{"compound": "ordered As2SSeBr0.5Cl1.5", "space_group": "Pm", "method": "PBE+D3(BJ)", "calculated density [g/cm^3]": 4.212, "nearest-neighbor distance averaged over all atoms [angstrom]": 2.490, "lattice parameter a [angstrom]": 7.878, "length of lattice vector b [angstrom]": 3.676, "c [angstrom]": 9.641, "conventional unit-cell parameter β [°]": 91.58}
{"compound": "Nb4CN3", "space_group": "Pm-3m", "method": "DFT (PBEsol)", "calculated density [g/cm^3]": 8.310, "nearest-neighbor distance averaged over all atoms [angstrom]": 2.199, "lattice parameter a [angstrom]": 4.398, "average distance from C to its 6 nearest neighbors [angstrom]": 2.199, "average distance from N to its 6 nearest neighbors [angstrom]": 2.199}
{"compound": "ordered Pb3Sn2Se1.5S0.5Te3", "space_group": "C2", "method": "DFT (PBEsol)", "calculated density [g/cm^3]": 7.556, "nearest-neighbor distance averaged over all atoms [angstrom]": 3.040, "lattice parameter a [angstrom]": 7.641, "length of lattice vector b [angstrom]": 22.04, "c [angstrom]": 7.638, "conventional unit-cell parameter β [°]": 109.9}
{"compound": "NbMo3S3Se2Te3", "space_group": "Pm", "method": "PBE+D3(BJ)", "calculated density [g/cm^3]": 6.783, "nearest-neighbor distance averaged over all atoms [angstrom]": 2.513, "lattice parameter a [angstrom]": 5.782, "length of lattice vector b [angstrom]": 3.272, "c [angstrom]": 13.19, "conventional unit-cell parameter β [°]": 93.13}
{"compound": "K2TaNbO6", "space_group": "Imm2", "method": "DFT (PBE)", "calculated density [g/cm^3]": 5.618, "nearest-neighbor distance averaged over all atoms [angstrom]": 2.098, "lattice parameter a [angstrom]": 5.742, "length of lattice vector b [angstrom]": 8.006, "c [angstrom]": 5.761, "average distance from Nb to its 6 nearest neighbors [angstrom]": 2.028}
{"compound": "HfSi2O6", "space_group": "C2", "method": "DFT (PBEsol)", "calculated density [g/cm^3]": 3.927, "nearest-neighbor distance averaged over all atoms [angstrom]": 1.659, "lattice parameter a [angstrom]": 9.838, "length of lattice vector b [angstrom]": 4.911, "c [angstrom]": 5.791, "conventional unit-cell parameter β [°]": 92.22}
{"compound": "ordered Al0.75Ga0.25P", "space_group": "P-43m", "method": "DFT (PBE)", "calculated density [g/cm^3]": 2.732, "nearest-neighbor distance averaged over all atoms [angstrom]": 2.383, "lattice parameter a [angstrom]": 5.506, "average distance from Al to its 4 nearest neighbors [angstrom]": 2.382, "average distance from Ga to its 4 nearest neighbors [angstrom]": 2.391}
{"compound": "Li9PN2", "space_group": "R-3m", "method": "DFT (PBEsol)", "calculated density [g/cm^3]": 1.247, "nearest-neighbor distance averaged over all atoms [angstrom]": 1.995, "lattice parameter a [angstrom]": 6.728, "c [angstrom]": 12.38, "average distance from N to its 8 nearest neighbors [angstrom]": 2.125, "average distance from P to its 8 nearest neighbors [angstrom]": 2.349}